DFT results

With PET-OMAD-S (machine-learned potential), we obtain for HfCoNiSi<sub>3</sub> in No. 160 (+1% isotropic strain within the (0001) plane) a lowest optical phonon frequency at Γ (imaginary shown as negative) of 104.1 1/cm. With r2SCAN+D3(BJ), we obtain for V3GaO8 in Cm (-3.6% uniaxial strain along [010], other dimensions held) a maximum local spin moment of 0.732 μ_B, a strain energy of 16.80 meV per atom and a uniaxial stress σ (positive in tension) of -14.05 GPa. With rVV10, we obtain for TaB2F8 in C2/m a DOS within ~0.4 eV of E<sub>F</sub> of 0.591 states/eV per atom. With DFT-PBEsol, we obtain for ordered Sc<sub>0.25</sub>Al<sub>0.75</sub>N in No. 6 an enthalpy of formation of -1.48 eV atom⁻¹. With DFT-PBEsol, we obtain for cubic Si<sub>3</sub>N<sub>4</sub> (uniaxial strain ε = +4.5% along [111]) a strain energy of 35.93 meV per atom and a uniaxial stress σ (positive in tension) of 30.23 GPa. Calculations on SrScPd<sub>2</sub>Al in No. 119 with DFT-PBEsol yield a bulk modulus B of 78 GPa. With PBEsol+SOC, we obtain for Co<sub>2</sub>PdPt<sub>5</sub> in No. 139 (uniaxial strain ε = +2.4% along [001]) a theoretical E<sub>gap</sub> of 0.00 eV. Calculations on Cs<sub>2</sub>Al<sub>2</sub>As<sub>2</sub>S in No. 12 (at 2 GPa) with DFT-r2SCAN (remark: without LO-TO splitting) yield an ω<sub>max</sub>(Γ) of 434 1/cm. Calculations on In<sub>2</sub>GaAlS<sub>4</sub> in No. 82 with DFT (LDA) yield a cell volume per atom of 22.7 A^3/atom. Calculations on Sc<sub>2</sub>InYN<sub>4</sub> in No. 65 with DFT-PBEsol yield a cell volume per atom of 12.3 A^3/atom. With DFT-r2SCAN, we obtain for CsHgBiF<sub>6</sub> in No. 149 a theoretical lowest direct bandgap of 3.897 eV. Calculations on TiRu<sub>2</sub>PtAl<sub>2</sub> in No. 65 with PET-OMat-S (machine-learned potential) yield a bulk modulus B of 203 GPa.